{"formula": "GeSiN₂O", "sg": "Cm", "case": "under biaxial strain of -1% in the (001) plane", "xc": "HSE06@PBE", "computed smallest direct gap [eV]": 5.284}
{"formula": "CdMg4Se5", "sg": "I-4m2", "xc": "SevenNet-0+D3(BJ) (machine-learned potential)", "E_f [eV per atom]": -1.10}
{"formula": "NbSiC₂", "sg": "P3m1", "xc": "DFT (PBEsol)", "elastic stiffness constant C33 [GPa]": 385.5, "elastic stiffness constant C44 [GPa]": 34.11, "polycrystalline Poisson's ratio ν (Hill average)": 0.343, "longitudinal sound velocity vl (polycrystalline) [km s⁻¹]": 7.770, "polycrystalline transverse sound velocity [km s⁻¹]": 3.796, "Debye temperature ΘD from the average sound velocity [K]": 553.1}
{"formula": "SnSiGe", "sg": "Cm", "xc": "DFT (PBE)", "shortest bond length from Ge to its first coordination sphere [Å]": 2.428, "largest Ge–ligand distance in the first coordination shell [Å]": 2.686}
{"formula": "Sr2HfTiO6", "sg": "P4/mmm", "case": "+1.5% biaxial strain in the (001) plane", "xc": "DFT (PBEsol)", "a-axis length [Å]": 5.728, "c lattice constant [Å]": 3.995, "mass per unit volume [g/cm3]": 6.303, "mean NN distance [Å]": 2.153, "shortest bond length from Sr to its first coordination sphere [Å]": 2.845, "largest Sr–ligand distance in the first coordination shell [Å]": 2.864}
{"formula": "LaBiAl2O6", "sg": "I-42m", "xc": "DFT (PBEsol)", "atomic volume [Å³ per atom]": 10.7}
{"formula": "rammelsbergite (NiAs₂)", "case": "+3.6% strain along the [010] axis, no transverse cell relaxation", "xc": "PET-OMat-S (machine-learned potential)", "energy relative to the unstrained structure [meV/atom]": 15.58, "longitudinal stress in uniaxial tension (+) or compression (−) [GPa]": 7.953}
{"formula": "rock salt AgCl", "case": "under biaxial strain of -0.5% in the (001) plane", "xc": "GW (G₀W₀@LDA)", "computed band gap Eg [eV]": 2.30, "lab value": "unstrained AgCl (Fm-3m): band gap = 3.25 eV"}
{"formula": "ZrRuN₂", "sg": "R3̄m", "case": "shear strain of +2.4% between the [0001] and [11̄00] directions", "xc": "HSE06@PBE", "computed band gap Eg [eV]": 1.64}
{"formula": "Hf₂Zr₃CN₄", "sg": "I4mm", "xc": "PET-OMat-S (machine-learned potential)", "elastic stiffness constant C44 [GPa]": 118.7, "polycrystalline Poisson's ratio ν (Hill average)": 0.246, "longitudinal sound velocity vl (polycrystalline) [km s⁻¹]": 6.695, "polycrystalline transverse sound velocity [km s⁻¹]": 3.884, "Debye temperature ΘD from the average sound velocity [K]": 558.5}
{"formula": "GeSiO₃", "sg": "Pm3̄m", "xc": "DFT (PBEsol)", "polycrystalline Poisson's ratio ν (Hill average)": 0.254, "longitudinal sound velocity vl (polycrystalline) [km s⁻¹]": 8.933, "polycrystalline transverse sound velocity [km s⁻¹]": 5.129, "Debye temperature ΘD from the average sound velocity [K]": 809.5}
{"formula": "GaScAl₂O₆", "sg": "R3", "case": "+2% biaxial (0001) strain at constant perpendicular cell length", "xc": "PET-MAD-S 1.6 (machine-learned potential)", "energy relative to the unstrained structure [meV/atom]": 13.15, "average in-plane stress (σxx + σyy)/2 (tensile > 0) [GPa]": 10.65}
{"formula": "ordered AlP₀.₅Sb₀.₅", "sg": "R3m", "case": "in the unit cell of Al₂AsSb", "xc": "DFT (PBE)", "computed smallest direct gap [eV]": 0.159}
{"formula": "Ti₅SiN₈", "sg": "F4̄3m", "xc": "DFT (PBEsol)", "remark": "doubtful: it includes the strain energy of another functional's geometry", "E_f [eV per atom]": -1.45}
{"formula": "BaPd₂CSe", "sg": "P4mm", "case": "+2% biaxial (100) strain at constant perpendicular cell length", "xc": "DFT (LDA)", "mean density of states in a window of roughly ±0.2 eV centred on EF [states/eV per atom]": 0.363}
{"formula": "CrMoN₂", "sg": "P3̄m1", "case": "+2.25% strain along the [11̄00] axis, no transverse cell relaxation", "xc": "PET-OMat-S (machine-learned potential)", "energy relative to the unstrained structure [meV/atom]": 5.403, "longitudinal stress in uniaxial tension (+) or compression (−) [GPa]": 8.104}
{"formula": "Ru₃SnC", "sg": "Pm3̄m", "xc": "DFT (PBEsol)", "E_f [eV per atom]": 0.02}
{"formula": "TiV", "sg": "Cmmm", "xc": "MEAM (force field)", "relative total energy (P6̄m2 phase taken as zero) [meV/atom]": -246.2}
{"formula": "Tl₄VSnF₁₂", "sg": "P3̄m1", "xc": "DFT (PBE)", "remark": "doubtful: it includes the strain energy of another functional's geometry", "E_f [eV per atom]": -2.34}
{"formula": "AgAuSn", "sg": "I4mm", "xc": "MACE-MPA-0 (machine-learned potential)", "bulk modulus K [GPa]": 72}
{"formula": "TaSn₂S₆", "sg": "P3̄m1", "xc": "DFT (r2SCAN)", "remark": "doubtful: it includes the strain energy of another functional's geometry", "E_f [eV per atom]": -0.71}
{"formula": "Ru2CuNi", "sg": "P2/m", "case": "at 5 GPa", "xc": "PET-OMat-S (machine-learned potential)", "atomic volume [Å³ per atom]": 12.5}
{"formula": "ordered Hf₀.₅Ti₀.₅Si", "sg": "P2₁/m", "xc": "SCAN", "remark": "doubtful: it includes the strain energy of another functional's geometry", "E_f [eV per atom]": -0.78}
{"formula": "FePtPdNi", "sg": "Pmmm", "case": "-2.4% biaxial strain in the (001) plane", "xc": "DFT (PBE)", "magnetization M [μB/atom]": 1.16}